Simulation summary

r²SCAN+rVV10 gives Ga2S3 (space group R-3m) a shear modulus G of 27 GPa and an E of 68 GPa.

r²SCAN+rVV10 gives LiBaGa3N4 (space group P42/m) a shear modulus G of 80 GPa and an E of 200 GPa.

r²SCAN gives Sc7In2B10Sb (space group P3m1) a shear modulus G of 98 GPa and an E of 235 GPa.

r²SCAN+rVV10 predicts that the Cs-Hf-Ta-Bi compound CsHf2Ta5Bi (space group P4/nmm) has a shear modulus G of 25 GPa and an E of 64 GPa.

r²SCAN gives ordered Hf0.25Ti0.75O2 (space group P21) a shear modulus G of 84 GPa and an E of 223 GPa.

r²SCAN predicts that KBaCu4S4 (potassium barium copper sulfide) (space group Cmmm) has a shear modulus G of 26 GPa and an E of 68 GPa.

r²SCAN predicts that BaPt8HgSi8 (barium platinum mercury silicide) (space group P1) has a shear modulus G of 55 GPa and an E of 146 GPa.

r²SCAN predicts that the Ta-Co-Ni compound TaCoNi2 (space group I4/mmm) has a shear modulus G of 102 GPa and an E of 267 GPa.

r²SCAN predicts that Ca6In2NF (space group Fm-3m) has a shear modulus G of 16 GPa and an E of 43 GPa.

r²SCAN+D4 gives Ta2Se (tantalum selenide) (space group P4/nmm) a shear modulus G of 44 GPa and an E of 111 GPa.

r²SCAN predicts that BiMg2AlMo6O24 (space group Pc) has a shear modulus G of 25 GPa and an E of 57 GPa.

r²SCAN predicts that KTi3C2O2 (space group R-3m) has a shear modulus G of 125 GPa and an E of 305 GPa.

PBEsol predicts that ordered Sn0.5Si0.5O2 (space group Cmcm) has a shear modulus G of 66 GPa and an E of 163 GPa.

r²SCAN+U+rVV10 gives CoCrO4 (space group R-3) a shear modulus G of 6 GPa and an E of 16 GPa.

r²SCAN gives the Hf-Rh-Ga compound HfRh6Ga5 (space group Cmmm) a shear modulus G of 76.1 GPa and an E of 204 GPa.

r²SCAN predicts that BaLaHf2N4 (barium lanthanum hafnium nitride) (space group P4/nmm) has a shear modulus G of 37 GPa and an E of 100 GPa.